Relaxed structures from a DFT study of an adlayer of dmap on Ni/Si-terminated NiSi(010) (axes b < a < c)

They can include metastable forms and reference structures, such as a clean host or a free molecule. Learned potentials proposed many of the starting structures, and made any amorphous part.

A slab (C30H72N6Ni60O6Si60), relaxed in rev-vdW-DF2 with the first 48 atoms held:
234
Lattice="15.2252 0 0 -4.7476 11.3801 0 0 0 27.5" pbc="T T F"
Ni 6.304 1.151 6
Ni 13.917 1.151 6
Ni 0.941 2.584 6
Ni 8.554 2.584 6
Si 3.21 2.788 6
Si 10.822 2.788 6
Si -1.292 3.429 6
Si 6.32 3.429 6
Ni 2.184 4.944 6
Ni 9.797 4.944 6
Ni 4.434 6.378 6
Ni 12.046 6.378 6
Si -0.91 6.582 6
Si 6.702 6.582 6
Si 2.2 7.222 6
Si 9.813 7.222 6
Ni -1.936 8.738 6
Ni 5.677 8.738 6
Ni 0.314 10.171 6
Ni 7.926 10.171 6
Si 2.582 10.375 6
Si 10.195 10.375 6
Si -1.92 11.015 6
Si 5.693 11.015 6
Si 4.785 0.365 7.682
Si 12.397 0.365 7.682
Si 0.283 1.005 7.682
Si 7.895 1.005 7.682
Ni 2.552 1.209 7.682
Ni 10.164 1.209 7.682
Ni 4.801 2.643 7.682
Ni 12.414 2.643 7.682
Si 0.665 4.158 7.682
Si 8.277 4.158 7.682
Si 3.775 4.798 7.682
Si 11.388 4.798 7.682
Ni -1.569 5.003 7.682
Ni 6.044 5.003 7.682
Ni 0.681 6.436 7.682
Ni 8.294 6.436 7.682
Si 4.157 7.952 7.682
Si 11.77 7.952 7.682
Si -0.345 8.592 7.682
Si 7.268 8.592 7.682
Ni 1.924 8.796 7.682
Ni 9.537 8.796 7.682
Ni -3.439 10.229 7.682
Ni 4.174 10.229 7.682
Si -1.256 3.303 9.249
Si -1.024 6.688 9.196
Si 2.315 7.129 9.196
Si 10.771 2.793 9.326
Ni 2.222 4.865 9.324
Ni -1.992 8.793 9.336
Si 2.577 10.461 9.332
Ni 13.947 1.076 9.405
Ni 6.253 1.171 9.406
Ni 0.992 2.515 9.354
Ni 8.5 2.601 9.399
Si 3.27 2.719 9.434
Si 6.219 3.436 9.4
Ni 9.749 4.96 9.395
Ni 4.464 6.324 9.384
Ni 11.985 6.408 9.368
Si 6.725 6.536 9.381
Si 9.798 7.256 9.391
Ni 5.702 8.72 9.406
Ni 0.261 10.208 9.392
Ni 7.951 10.158 9.39
Si 10.249 10.318 9.411
Si 5.672 10.993 9.36
Si -1.951 11.063 9.396
Ni 0.668 6.444 10.625
Ni -1.554 4.985 10.677
Ni 1.901 8.759 10.656
Si 0.635 4.188 10.868
Si 11.429 4.75 10.932
Si 4.037 8.035 10.915
Si 12.329 0.427 10.971
Si 7.904 0.975 11.011
Ni 10.166 1.215 11.019
Ni 12.377 2.672 10.999
Si 8.149 4.179 11.049
Si -0.378 8.479 10.975
Si 7.393 8.518 11.005
Si 4.793 0.348 11.139
Si 0.375 0.97 11.079
Si 3.682 4.775 11.136
Ni 5.975 4.968 11.106
Ni 8.29 6.422 11.125
Ni 4.108 10.294 11.15
Ni 2.621 1.161 11.199
Si -3.195 8.034 11.191
Ni 9.678 8.784 11.168
Ni -3.408 10.265 11.204
Ni 4.683 2.667 11.325
Ni 5.63 8.729 12.328
Ni 13.879 1.199 12.414
Ni 9.798 4.842 12.439
Ni 12.278 6.193 12.425
Ni 0.555 9.902 12.445
Ni 7.902 10.171 12.374
Ni 8.516 2.542 12.481
Ni 0.841 2.678 12.474
Si -1.239 3.539 12.469
Ni 1.85 5.183 12.503
Si -0.596 6.221 12.531
Ni 4.215 6.492 12.454
Si 10.137 7.006 12.464
Si 2.032 7.477 12.529
Ni 6.351 1.004 12.589
Si 6.506 6.681 12.624
Si 5.78 10.957 12.621
Si 10.766 2.834 12.661
Si -1.669 10.666 12.67
Si 6.378 3.285 12.755
Si 10.093 10.482 12.823
Si 2.99 3.055 12.945
Ni -1.584 8.341 12.885
Si 2.69 10.397 12.987
O 5.922 4.135 14.127
O 10.375 0.222 14.182
O -1.805 11.314 14.203
H 13.044 1.592 14.434
O 10.496 10.105 14.442
H 7.719 8.653 14.456
O 3.319 10.066 14.524
O 3.452 3.196 14.566
H 8.374 5.086 14.614
H 7.487 10.86 14.566
H 12.953 4.018 14.682
H 1.445 4.943 14.705
N 7.011 6.672 14.714
H 8.998 7.418 14.656
H -0.131 10.241 14.748
H 0.419 1.3 14.751
N 11.303 2.685 14.79
H 11.347 4.777 14.849
C 11.496 0.166 15.044
H 12.493 6.415 15.003
C 8.002 7.736 14.997
H 5.477 8.081 14.996
C 12.179 1.544 15.134
H 4.927 6.394 15.055
H -0.437 6.584 15.123
H 2.598 7.72 15.149
H 11.418 7.83 15.12
N -1.741 8.252 15.088
C 11.976 3.939 15.18
H 0.367 8.16 15.185
C -1.042 10.663 15.228
H 9.456 1.778 15.255
H 7.558 2.439 15.271
H 9.491 3.565 15.325
C 7.552 5.399 15.287
C 6.495 4.312 15.397
C 5.736 7.075 15.356
H 9.014 11.174 15.382
C -2.867 7.393 15.478
C -0.502 7.596 15.538
H 1.5 10.04 15.539
C 10.041 2.649 15.554
H 2.803 5.608 15.641
C 10.051 10.89 15.577
C 0.383 0.781 15.725
H 4.514 1.172 15.681
C 2.646 3.461 15.728
C 1.998 4.855 15.668
H -2.911 9.848 15.749
C 2.561 9.801 15.719
H 1.852 2.7 15.777
H -0.406 4.057 15.812
C -1.869 9.536 15.812
H 1.406 0.582 16.05
C 6.991 3.013 16.014
H 5.685 4.691 16.045
H 8.03 7.92 16.084
C 2.729 8.328 16.056
C 4.106 0.321 16.241
H 12.571 1.708 16.157
H 6.142 2.394 16.323
H 12.11 3.962 16.277
H 7.968 5.625 16.289
H 5.884 10.002 16.268
H 8.147 0.282 16.368
C 6.38 10.973 16.402
H -0.087 1.455 16.456
H 5.855 7.077 16.455
H 3.738 8.151 16.456
H 10.265 2.617 16.637
H -2.898 7.263 16.583
H -0.488 7.527 16.646
H 10.746 9.139 16.63
N 1.078 5.188 16.741
H 3.236 0.664 16.821
C -0.111 4.377 16.822
H 2.005 7.989 16.803
C 10.069 9.974 16.835
C 3.088 10.717 16.84
H 7.619 3.205 16.898
H -1.606 9.369 16.879
H 0.126 11.337 16.936
H 10.453 0.253 16.962
H 4.254 2.612 16.952
C 3.496 3.392 17.001
H 9.063 9.52 16.98
H 7.285 10.822 17.006
H 4 4.354 17.19
H -0.94 4.963 17.264
H 3.997 10.245 17.273
H 0.016 3.465 17.45
H 2.855 3.176 17.869
H 2.511 6.16 17.927
N 2.153 11.056 17.915
H 13.86 0.803 17.977
C 1.566 5.611 18.033
H 0.968 9.31 17.973
N 10.52 10.614 18.07
H 7.918 1.471 18.307
H 0.826 6.286 18.505
H -3.381 9.064 18.582
C 1.612 9.911 18.629
C 14.234 0.051 18.685
H 1.737 4.774 18.747
C 7.545 0.589 18.846
H 2.405 9.247 19.046
C 11.011 9.63 19.022
H 8.616 10.823 19.03
H 10.223 8.903 19.336
H 8.407 0.119 19.376
H 0.993 10.27 19.464
H 14.646 0.582 19.556
H 6.82 0.925 19.603
H -3.849 10.14 19.925

A slab (C30H72N6Ni60O6Si60), relaxed in rev-vdW-DF2 with the first 48 atoms held:
234
Lattice="15.2252 0 0 -4.7476 11.3801 0 0 0 27.5" pbc="T T F"
Ni 6.304 1.151 6
Ni 13.917 1.151 6
Ni 0.941 2.584 6
Ni 8.554 2.584 6
Si 3.21 2.788 6
Si 10.822 2.788 6
Si -1.292 3.429 6
Si 6.32 3.429 6
Ni 2.184 4.944 6
Ni 9.797 4.944 6
Ni 4.434 6.378 6
Ni 12.046 6.378 6
Si -0.91 6.582 6
Si 6.702 6.582 6
Si 2.2 7.222 6
Si 9.813 7.222 6
Ni -1.936 8.738 6
Ni 5.677 8.738 6
Ni 0.314 10.171 6
Ni 7.926 10.171 6
Si 2.582 10.375 6
Si 10.195 10.375 6
Si -1.92 11.015 6
Si 5.693 11.015 6
Si 4.785 0.365 7.682
Si 12.397 0.365 7.682
Si 0.283 1.005 7.682
Si 7.895 1.005 7.682
Ni 2.552 1.209 7.682
Ni 10.164 1.209 7.682
Ni 4.801 2.643 7.682
Ni 12.414 2.643 7.682
Si 0.665 4.158 7.682
Si 8.277 4.158 7.682
Si 3.775 4.798 7.682
Si 11.388 4.798 7.682
Ni -1.569 5.003 7.682
Ni 6.044 5.003 7.682
Ni 0.681 6.436 7.682
Ni 8.294 6.436 7.682
Si 4.157 7.952 7.682
Si 11.77 7.952 7.682
Si -0.345 8.592 7.682
Si 7.268 8.592 7.682
Ni 1.924 8.796 7.682
Ni 9.537 8.796 7.682
Ni -3.439 10.229 7.682
Ni 4.174 10.229 7.682
Ni 4.386 6.36 9.331
Si 6.604 6.587 9.261
Si 9.901 7.215 9.292
Si 10.169 10.388 9.321
Ni 6.304 1.125 9.384
Ni 13.897 1.163 9.373
Ni 0.949 2.599 9.35
Ni 8.547 2.553 9.364
Si 3.237 2.83 9.38
Si 10.825 2.76 9.367
Si -1.326 3.448 9.387
Si 6.264 3.404 9.37
Ni 2.183 4.948 9.42
Ni 9.825 4.908 9.354
Ni 12.08 6.357 9.353
Si -0.895 6.559 9.364
Si 2.179 7.226 9.387
Ni -1.921 8.721 9.392
Ni 5.627 8.737 9.358
Ni 0.322 10.165 9.365
Ni 7.917 10.181 9.363
Si 2.605 10.323 9.386
Si -1.913 11.009 9.356
Si 5.667 11.008 9.365
Ni 8.309 6.419 10.719
Si 8.174 4.184 10.917
Si 7.343 8.521 10.878
Si 12.36 0.393 11.029
Si 4.723 0.454 10.984
Si 7.957 0.893 10.99
Si 0.325 0.964 10.966
Ni 2.564 1.261 11.004
Si 0.611 4.162 11.017
Si 11.441 4.787 11.023
Ni 6.053 5.023 11.047
Si 11.713 7.959 10.993
Si -0.292 8.549 11.041
Ni 9.582 8.783 11.004
Ni -3.484 10.237 10.987
Ni 10.2 1.165 11.083
Ni 12.389 2.659 11.112
Si 3.826 4.892 11.129
Ni -1.549 5.026 11.143
Ni 0.632 6.439 11.095
Si 4.172 7.89 11.088
Ni 1.964 8.772 11.112
Ni 4.756 2.745 11.178
Ni 4.171 10.195 11.154
Ni 8.484 2.561 12.342
Ni 6.296 1.138 12.403
Ni 9.698 4.924 12.367
Ni -1.994 8.737 12.424
Ni 5.8 8.653 12.417
Ni 7.929 10.079 12.399
Ni 13.944 1.059 12.474
Ni 0.897 2.508 12.503
Ni 2.123 4.864 12.503
Ni 11.868 6.401 12.544
Si 6.89 6.663 12.538
Ni 0.231 10.207 12.46
Si -1.909 10.989 12.545
Si 10.667 2.853 12.645
Si 2.316 7.079 12.596
Si 9.624 7.153 12.618
Si -1.19 3.321 12.655
Si 6.413 3.399 12.745
Si 2.482 10.449 12.738
Si 10.152 10.362 12.733
Si 5.797 10.883 12.691
Si 3.119 2.822 12.806
Ni 4.527 6.395 12.805
Si -1.069 6.68 12.793
O 10.599 9.728 14.223
O 6.605 3.916 14.319
O -0.449 6.376 14.338
O 2.954 10.167 14.323
O 5.543 11.368 14.287
O 3.641 2.599 14.401
H 12.781 1.676 14.48
H 0.385 9.222 14.579
N 10.944 2.655 14.686
H 12.517 4.071 14.708
H 10.869 4.766 14.771
H 4.235 8.573 14.799
H 7.469 10.901 14.837
H 0.394 10.997 14.825
H 5.991 8.273 14.9
H 2.503 0.99 15.032
H 9.097 1.629 14.986
H 9.003 3.417 14.985
N 4.798 6.528 15.001
C 11.901 1.603 15.148
H 1.246 3.157 15.111
C 11.51 3.949 15.132
C 11.377 0.163 15.184
H 6.868 6.224 15.227
H 12.273 6.445 15.245
H -2.226 10.275 15.244
H 0.317 0.12 15.298
C 9.592 2.55 15.308
H 3.286 5.083 15.341
H 2.73 6.76 15.293
C 5.005 7.962 15.284
C 0.687 10.032 15.268
H 10.225 7.679 15.411
H -1.066 8.065 15.37
C 2.947 1.91 15.458
H 4.938 3.896 15.522
C 5.954 4.312 15.52
C 2.18 9.993 15.509
C 10.846 10.407 15.464
C 5.927 5.826 15.646
C 3.539 6.106 15.638
C -0.903 6.993 15.565
H -0.776 2.948 15.833
H 8.521 7.739 15.927
H 2.445 8.995 15.911
H 4.944 1.345 15.999
C 1.803 2.788 15.992
C -2.201 6.384 16.05
C -3.005 10.017 15.975
H 8.778 10.15 16.006
H 6.901 0.626 16.24
H 12.232 1.885 16.16
H 11.558 3.958 16.233
H -2.98 8.936 16.153
H 0.143 9.904 16.214
H -2.033 5.342 16.343
H 1.066 7.479 16.342
C 9.574 7.677 16.294
H 9.705 2.567 16.406
H 0.617 5.758 16.387
H 4.986 8.13 16.382
H 3.707 11.18 16.446
C 3.996 1.557 16.507
H 6.951 2.683 16.546
H 2.242 3.678 16.502
C 9.767 10.074 16.504
C 2.615 11.049 16.528
C 0.236 6.776 16.573
H 5.867 10.102 16.618
C 6.254 11.128 16.6
C 6.75 3.75 16.696
H 5.907 6.093 16.727
H 3.617 6.174 16.745
H 7.713 4.275 16.798
H 9.7 6.721 16.828
N 0.845 2.105 16.863
C -0.427 2.816 16.867
H -2.591 6.917 16.928
H -2.797 10.527 16.929
H 10.249 0.418 17.038
H 3.721 0.665 17.086
H 4.157 2.395 17.204
N 9.906 8.784 17.179
H 7.147 11.167 17.242
H -0.364 3.819 17.346
H 9.821 10.863 17.275
H 14.052 2.228 17.427
H 6.189 3.875 17.635
H -1.387 8.559 17.775
H 3.199 8.85 17.874
N 2.2 10.709 17.892
N -0.158 6.853 17.977
C 1.306 1.924 18.233
H 7.999 8.806 18.17
H 6.082 1.198 18.315
H 2.182 1.269 18.28
H 0.283 8.936 18.3
C -0.547 8.2 18.386
C 9.092 8.731 18.383
C 3.099 9.742 18.507
H 1.147 5.312 18.558
C 6.82 0.504 18.739
H 1.57 2.891 18.723
H 4.117 10.159 18.68
H 0.504 1.456 18.824
C 0.902 6.349 18.834
H 1.839 6.95 18.768
H 7.783 1.054 18.866
H 9.267 7.778 18.904
H 9.367 9.552 19.062
H -0.884 8.176 19.434
H 2.691 9.422 19.478
H 6.475 0.201 19.739
H 0.568 6.359 19.882

A slab (C30H72N6Ni60O6Si60), relaxed in rev-vdW-DF2 with the first 48 atoms held:
234
Lattice="15.2252 0 0 -4.7476 11.3801 0 0 0 27.5" pbc="T T F"
Ni 6.304 1.151 6
Ni 13.917 1.151 6
Ni 0.941 2.584 6
Ni 8.554 2.584 6
Si 3.21 2.788 6
Si 10.822 2.788 6
Si -1.292 3.429 6
Si 6.32 3.429 6
Ni 2.184 4.944 6
Ni 9.797 4.944 6
Ni 4.434 6.378 6
Ni 12.046 6.378 6
Si -0.91 6.582 6
Si 6.702 6.582 6
Si 2.2 7.222 6
Si 9.813 7.222 6
Ni -1.936 8.738 6
Ni 5.677 8.738 6
Ni 0.314 10.171 6
Ni 7.926 10.171 6
Si 2.582 10.375 6
Si 10.195 10.375 6
Si -1.92 11.015 6
Si 5.693 11.015 6
Si 4.785 0.365 7.682
Si 12.397 0.365 7.682
Si 0.283 1.005 7.682
Si 7.895 1.005 7.682
Ni 2.552 1.209 7.682
Ni 10.164 1.209 7.682
Ni 4.801 2.643 7.682
Ni 12.414 2.643 7.682
Si 0.665 4.158 7.682
Si 8.277 4.158 7.682
Si 3.775 4.798 7.682
Si 11.388 4.798 7.682
Ni -1.569 5.003 7.682
Ni 6.044 5.003 7.682
Ni 0.681 6.436 7.682
Ni 8.294 6.436 7.682
Si 4.157 7.952 7.682
Si 11.77 7.952 7.682
Si -0.345 8.592 7.682
Si 7.268 8.592 7.682
Ni 1.924 8.796 7.682
Ni 9.537 8.796 7.682
Ni -3.439 10.229 7.682
Ni 4.174 10.229 7.682
Si -1.256 3.302 9.248
Si -1.024 6.688 9.196
Si 2.315 7.129 9.196
Si 10.771 2.793 9.326
Ni 2.223 4.864 9.324
Ni -1.992 8.793 9.336
Si 2.577 10.461 9.332
Ni 13.947 1.076 9.405
Ni 6.253 1.171 9.406
Ni 0.992 2.515 9.354
Ni 8.5 2.601 9.399
Si 3.27 2.719 9.434
Si 6.219 3.436 9.4
Ni 9.749 4.959 9.395
Ni 4.464 6.323 9.384
Ni 11.985 6.408 9.368
Si 6.725 6.536 9.381
Si 9.798 7.256 9.39
Ni 5.702 8.719 9.406
Ni 0.261 10.208 9.392
Ni 7.951 10.158 9.39
Si 10.249 10.318 9.411
Si 5.671 10.993 9.36
Si -1.951 11.063 9.396
Ni 0.668 6.443 10.626
Ni -1.554 4.984 10.677
Ni 1.901 8.758 10.656
Si 0.635 4.188 10.868
Si 11.429 4.749 10.931
Si 4.037 8.034 10.915
Si 12.329 0.426 10.972
Si 7.904 0.974 11.011
Ni 10.166 1.214 11.019
Ni 12.377 2.671 10.999
Si 8.15 4.179 11.049
Si -0.378 8.479 10.975
Si 7.393 8.517 11.005
Si 4.793 0.347 11.139
Si 0.375 0.97 11.079
Si 3.682 4.774 11.136
Ni 5.975 4.968 11.105
Ni 8.291 6.421 11.125
Ni 2.622 1.16 11.2
Si -3.194 8.034 11.191
Ni 9.678 8.784 11.167
Ni -3.408 10.264 11.203
Ni 4.108 10.293 11.151
Ni 4.684 2.666 11.323
Ni 5.63 8.728 12.328
Ni 13.879 1.198 12.414
Ni 9.799 4.841 12.439
Ni 12.278 6.193 12.425
Ni 0.556 9.901 12.447
Ni 7.902 10.171 12.374
Ni 8.516 2.542 12.481
Ni 0.841 2.678 12.473
Si -1.239 3.539 12.469
Ni 1.851 5.182 12.503
Si -0.595 6.219 12.532
Ni 4.215 6.492 12.454
Si 10.137 7.005 12.463
Si 2.033 7.476 12.529
Ni 6.351 1.003 12.589
Si 6.507 6.68 12.624
Si 5.78 10.957 12.621
Si 10.766 2.833 12.661
Si -1.67 10.665 12.67
Si 6.378 3.284 12.754
Si 10.093 10.481 12.822
Si 2.99 3.052 12.943
Ni -1.582 8.339 12.886
Si 2.69 10.396 12.989
O 5.922 4.132 14.127
O 10.375 0.222 14.182
O -1.807 11.311 14.204
H 13.044 1.588 14.434
O 10.498 10.102 14.44
H 7.719 8.65 14.457
O 3.318 10.067 14.528
O 3.453 3.191 14.563
H 8.375 5.083 14.611
H 7.486 10.856 14.569
H 12.956 4.015 14.681
H 1.445 4.936 14.703
N 7.012 6.669 14.713
H 8.998 7.416 14.655
H -0.132 10.24 14.749
H 0.418 1.296 14.755
N 11.304 2.683 14.791
H 11.35 4.775 14.85
C 11.495 0.164 15.045
H 12.501 6.409 15.002
C 8.002 7.732 14.997
H 5.477 8.076 14.997
C 12.18 1.542 15.134
H 4.928 6.389 15.055
H -0.431 6.583 15.123
H 2.608 7.716 15.146
H 11.422 7.821 15.119
N -1.738 8.248 15.088
C 11.979 3.937 15.18
H 0.37 8.16 15.185
C -1.043 10.66 15.229
H 9.457 1.776 15.258
H 7.561 2.436 15.266
H 9.493 3.564 15.326
C 7.554 5.396 15.286
C 6.497 4.309 15.396
C 5.737 7.07 15.356
H 9.014 11.167 15.38
C -2.862 7.386 15.478
C -0.497 7.594 15.538
H 1.499 10.031 15.54
C 10.043 2.648 15.556
H 2.803 5.603 15.638
C 10.05 10.883 15.576
C 0.381 0.775 15.729
H 4.512 1.169 15.682
C 2.648 3.456 15.727
C 1.999 4.849 15.666
C 2.561 9.796 15.721
H 1.855 2.694 15.776
H -0.405 4.051 15.809
C -1.868 9.531 15.813
H -2.912 9.842 15.751
C 6.994 3.009 16.011
H 5.688 4.687 16.046
H 1.403 0.576 16.055
H 8.031 7.916 16.084
C 2.735 8.323 16.055
C 4.104 0.318 16.242
H 12.573 1.705 16.157
H 6.145 2.389 16.319
H 12.113 3.96 16.278
H 7.971 5.621 16.287
H 5.882 10.001 16.27
H 8.135 0.28 16.376
C 6.377 10.972 16.403
H -0.091 1.447 16.46
H 5.857 7.072 16.455
H 3.743 8.15 16.457
H 10.267 2.617 16.639
H -2.893 7.256 16.583
H -0.483 7.525 16.646
H 10.736 9.123 16.619
N 1.079 5.182 16.738
H 3.234 0.662 16.822
C -0.111 4.371 16.82
H 2.01 7.979 16.8
C 10.067 9.963 16.831
C 3.081 10.712 16.844
H 4.259 2.611 16.949
H 7.622 3.199 16.895
H -1.605 9.365 16.88
H 0.124 11.334 16.938
H 10.448 0.253 16.961
C 3.499 3.389 16.999
H 9.057 9.517 16.978
H 7.281 10.824 17.01
H 4.001 4.351 17.187
H -0.94 4.957 17.261
H 3.993 10.243 17.277
H 0.017 3.459 17.447
H 2.86 3.171 17.867
H 2.511 6.154 17.926
N 2.143 11.043 17.919
H 13.874 0.789 17.989
C 1.567 5.604 18.032
H 0.967 9.291 17.971
N 10.527 10.593 18.068
H 7.895 1.464 18.317
H 0.826 6.277 18.503
H -3.381 9.032 18.564
C 1.607 9.893 18.629
C 14.248 0.031 18.692
H 1.739 4.767 18.745
C 7.527 0.578 18.853
H 2.403 9.232 19.047
C 11.016 9.6 19.012
H 8.629 10.805 19.038
H 10.226 8.876 19.324
H 8.393 0.113 19.383
H 0.986 10.248 19.465
H 14.667 0.555 19.564
H 6.799 0.907 19.61
H -3.837 10.102 19.917

A slab (C30H72N6Ni60O6Si60), relaxed in rev-vdW-DF2 with the first 48 atoms held:
234
Lattice="15.2252 0 0 -4.7476 11.3801 0 0 0 27.5" pbc="T T F"
Ni 6.304 1.151 6
Ni 13.917 1.151 6
Ni 0.941 2.584 6
Ni 8.554 2.584 6
Si 3.21 2.788 6
Si 10.822 2.788 6
Si -1.292 3.429 6
Si 6.32 3.429 6
Ni 2.184 4.944 6
Ni 9.797 4.944 6
Ni 4.434 6.378 6
Ni 12.046 6.378 6
Si -0.91 6.582 6
Si 6.702 6.582 6
Si 2.2 7.222 6
Si 9.813 7.222 6
Ni -1.936 8.738 6
Ni 5.677 8.738 6
Ni 0.314 10.171 6
Ni 7.926 10.171 6
Si 2.582 10.375 6
Si 10.195 10.375 6
Si -1.92 11.015 6
Si 5.693 11.015 6
Si 4.785 0.365 7.682
Si 12.397 0.365 7.682
Si 0.283 1.005 7.682
Si 7.895 1.005 7.682
Ni 2.552 1.209 7.682
Ni 10.164 1.209 7.682
Ni 4.801 2.643 7.682
Ni 12.414 2.643 7.682
Si 0.665 4.158 7.682
Si 8.277 4.158 7.682
Si 3.775 4.798 7.682
Si 11.388 4.798 7.682
Ni -1.569 5.003 7.682
Ni 6.044 5.003 7.682
Ni 0.681 6.436 7.682
Ni 8.294 6.436 7.682
Si 4.157 7.952 7.682
Si 11.77 7.952 7.682
Si -0.345 8.592 7.682
Si 7.268 8.592 7.682
Ni 1.924 8.796 7.682
Ni 9.537 8.796 7.682
Ni -3.439 10.229 7.682
Ni 4.174 10.229 7.682
Ni 4.388 6.359 9.331
Si 6.606 6.586 9.262
Si 9.901 7.218 9.295
Si 10.172 10.384 9.328
Ni 6.302 1.124 9.384
Ni 13.898 1.163 9.37
Ni 0.948 2.599 9.351
Ni 8.546 2.553 9.363
Si 3.235 2.827 9.38
Si 10.824 2.762 9.366
Si -1.326 3.449 9.387
Si 6.264 3.403 9.37
Ni 2.184 4.947 9.42
Ni 9.827 4.91 9.354
Ni 12.08 6.359 9.354
Si -0.894 6.561 9.364
Si 2.18 7.226 9.386
Ni -1.923 8.721 9.396
Ni 5.628 8.736 9.357
Ni 0.32 10.164 9.363
Ni 7.918 10.18 9.361
Si 2.603 10.321 9.385
Si -1.92 11.007 9.36
Si 5.668 11.007 9.364
Ni 8.311 6.42 10.721
Si 8.174 4.186 10.915
Si 7.343 8.519 10.877
Si 4.72 0.448 10.985
Si 12.36 0.397 11.023
Si 7.954 0.89 10.987
Si 0.32 0.966 10.966
Ni 2.561 1.255 11.009
Si 0.61 4.163 11.016
Si 11.443 4.792 11.025
Ni 6.054 5.024 11.048
Si 11.713 7.958 11
Si -0.29 8.553 11.043
Ni 9.581 8.783 11.013
Ni -3.492 10.237 11.011
Ni 10.197 1.163 11.081
Ni 12.389 2.663 11.11
Si 3.829 4.889 11.13
Ni -1.546 5.03 11.143
Ni 0.637 6.441 11.091
Si 4.176 7.89 11.084
Ni 1.965 8.771 11.113
Ni 4.755 2.74 11.174
Ni 4.17 10.193 11.153
Ni 8.48 2.559 12.335
Ni 6.296 1.132 12.403
Ni 9.698 4.924 12.366
Ni 5.8 8.65 12.415
Ni -1.992 8.735 12.43
Ni 7.917 10.085 12.39
Ni 13.938 1.068 12.473
Ni 0.89 2.51 12.501
Ni 2.125 4.859 12.503
Si 6.898 6.662 12.542
Ni 0.227 10.21 12.472
Si 10.662 2.848 12.635
Ni 11.889 6.4 12.552
Si 2.328 7.073 12.587
Si 9.641 7.151 12.621
Si -1.918 10.986 12.556
Si -1.193 3.332 12.663
Si 6.409 3.394 12.74
Si 2.483 10.443 12.739
Si 10.129 10.369 12.75
Si 5.795 10.881 12.69
Si 3.114 2.813 12.799
Ni 4.537 6.394 12.805
Si -1.044 6.687 12.798
O 6.596 3.9 14.318
O -0.341 6.417 14.317
O 10.416 9.709 14.267
O 2.955 10.141 14.321
O 5.533 11.339 14.291
H 12.739 1.627 14.423
O 3.626 2.566 14.393
H 0.432 9.071 14.572
N 10.922 2.635 14.675
H 12.49 4.042 14.684
H 10.846 4.745 14.761
H 4.316 8.59 14.797
H 0.36 10.851 14.776
H 8.977 3.397 14.941
H 6.068 8.249 14.948
H 7.434 10.853 14.946
H 2.472 0.946 14.977
H 9.072 1.61 14.975
N 4.827 6.53 15.008
C 11.884 1.581 15.126
H 1.237 3.115 15.135
C 11.488 3.927 15.119
H -2.34 10.076 15.142
C 11.343 0.153 15.214
C 0.689 9.908 15.244
C 9.565 2.536 15.286
H 3.287 5.11 15.347
H 6.888 6.192 15.26
H 12.38 6.301 15.253
H 2.762 6.796 15.276
C 5.062 7.961 15.298
H 0.294 0.021 15.427
C 2.932 1.848 15.428
H 10.437 7.635 15.404
H 4.914 3.889 15.5
C 5.937 4.29 15.515
H -1.051 7.996 15.456
C 2.179 9.942 15.503
C 10.76 10.299 15.521
C 3.556 6.133 15.636
C -0.823 6.926 15.58
C 5.935 5.802 15.66
H 4.917 1.224 15.92
H -0.778 2.867 15.866
H 2.487 8.96 15.913
C -3.07 9.844 15.933
C 1.805 2.724 15.999
C -2.07 6.205 16.029
H 12.26 1.879 16.118
H -3.044 8.762 16.111
H 6.8 0.574 16.23
H 11.547 3.936 16.221
H -1.834 5.151 16.209
H 0.138 9.785 16.187
H 9.252 6.633 16.269
C 9.878 7.538 16.342
H 9.665 2.576 16.384
H 0.731 5.71 16.372
H 1.132 7.446 16.369
H 5.017 8.127 16.396
H 3.639 11.201 16.446
C 3.986 1.448 16.452
H 6.893 2.629 16.529
H 2.262 3.601 16.518
N 9.014 8.69 16.543
C 2.555 11.02 16.522
C 0.323 6.714 16.579
C 9.71 9.976 16.614
H 8.934 10.758 16.599
C 6.141 11.205 16.63
C 6.709 3.697 16.693
H 5.899 6.053 16.743
H 3.624 6.21 16.744
H 5.75 10.182 16.685
H 7.68 4.203 16.815
N 0.86 2.026 16.87
C -0.419 2.725 16.896
H -2.767 10.36 16.857
H 10.117 0.519 16.985
H 3.699 0.552 17.019
H -2.453 6.623 16.97
H 4.18 2.269 17.16
H 10.592 7.39 17.188
H 6.995 11.29 17.317
H -0.359 3.722 17.388
H 14.072 2.122 17.454
H 6.139 3.819 17.627
H 10.24 10.085 17.594
H 7.626 7.57 17.651
C 8.227 8.487 17.75
H -1.372 8.412 17.805
H 3.219 8.845 17.871
H 7.547 9.329 17.92
N 2.147 10.664 17.885
N -0.079 6.753 17.983
C 1.33 1.824 18.233
H 5.972 1.126 18.305
H 2.222 1.19 18.262
H 0.284 8.849 18.323
C -0.516 8.08 18.409
H 1.276 5.248 18.543
C 3.078 9.73 18.505
C 6.727 0.454 18.732
H 1.573 2.785 18.744
H 8.872 8.378 18.656
H 4.077 10.186 18.69
H 0.542 1.322 18.815
C 0.995 6.271 18.837
H 1.91 6.905 18.788
H 7.673 1.032 18.865
H -0.845 8.033 19.458
H 2.674 9.392 19.471
H 6.386 0.139 19.73
H 0.655 6.248 19.883
